Compound; Symmetry; Theory; Result
CoAgCu2; Pmm2, no. 25; MACE-MPA-0 (machine-learned potential); "G_VRH 42.64 GPa; VRH Young's modulus 114.9 GPa; polycrystalline Poisson's ratio ν (Hill average) 0.347"
CdCuAl4O8; F-43m, no. 216; SevenNet-0 (machine-learned potential); "G_VRH 53.35 GPa; VRH Young's modulus 145.6 GPa; max. Γ phonon freq. (computed cell) 803.7 cm⁻¹; ΔE_mix vs. I41/amd CuAl2O4 and I41/amd CdAl2O4 13.15 meV per atom; polycrystalline Poisson's ratio ν (Hill average) 0.365; longitudinal wave speed cL in a polycrystal 7.285 km s⁻¹"
CdInGaO4; Imma, no. 74; DFT (PBE); "G_VRH 49.61 GPa; VRH Young's modulus 132.8 GPa; ΔE_mix vs. Fd-3m CdIn2O4 and Fd-3m CdGa2O4 16.88 meV per atom"
ordered Ta0.5Nb0.5Te4; P422, no. 89; DFT (PBE); "G_VRH 19.11 GPa; VRH Young's modulus 47.85 GPa; polycrystalline Poisson's ratio ν (Hill average) 0.252; longitudinal wave speed cL in a polycrystal 2.886 km s⁻¹; polycrystalline shear wave velocity 1.662 km s⁻¹; Debye temperature from elastic constants 174.8 K"
AuCuSn2; P-3m1; PET-OMAD-S (machine-learned potential); "G_VRH 28.23 GPa; VRH Young's modulus 76.26 GPa; elastic constant C11 111.2 GPa; elastic constant C12 72.67 GPa; elastic constant C13 62.51 GPa; elastic constant C33 151.5 GPa"
Ga6TeS2Se3; P321, no. 150; PET-OMAD-S+D3(BJ) (machine-learned potential); "G_VRH 21.78 GPa; VRH Young's modulus 54.39 GPa; max. Γ phonon freq. (computed cell) 336.6 cm⁻¹; ΔE_mix vs. P-6m2 Ga2TeSe and P-6m2 Ga2SSe -4.218 meV per atom"
WMo3S8; P-6m2; PBE+D3(BJ); "G_VRH 46.66 GPa; VRH Young's modulus 112.4 GPa; elastic constant C11 237.6 GPa; elastic constant C12 54.73 GPa"
K2NiAs2; Cmcm; DFT (r2SCAN); "G_VRH 13.94 GPa; VRH Young's modulus 35.14 GPa; polycrystalline Poisson's ratio ν (Hill average) 0.261; longitudinal wave speed cL in a polycrystal 3.454 km s⁻¹; polycrystalline shear wave velocity 1.966 km s⁻¹; Debye temperature from elastic constants 218.5 K"